Simulation summary

| crystal | symmetry | functional | remark | electron band mass [m_0] |
|---|---|---|---|---|
| Cd2SiGeAs4 | I-4 | GLLB-SC | - | 0.04 |
| BGaN4Zn3 | Cc | DFT-PBEsol | - | 0.26 |
| Ca4GeSn3Sr4 | Pm | DFT-PBEsol | doubtful: the gap is so narrow that the bands may be inverted | 0.21 |
| Bi3S3SbTe3 | Pm | PBE+D3(BJ) | - | 0.37 |
| Ag2Li2OS | Immm | DFT-PBEsol | - | 0.34 |
| Ag2NbO6Ta | R3 | DFT-PBEsol | - | 0.66 |
| ordered Sn0.5Si0.5O2 | C2 | DFT-r2SCAN | - | 0.62 |
| GeNa2S3 | Cmc21 | DFT-PBEsol | - | 0.41 |